Computed values

regular Si-Si bond with added 2 F near the interface of SiO2 on Si(001) (model 2), distance from interface 1 into the Si: 1.9 Å; HSE06 (remark: one site in one model; one charge is only metastable; the defect moves or rebonds away from this site; this method missed its lab check); (+1/0) charge transition level above the Si VBM: -2.93 eV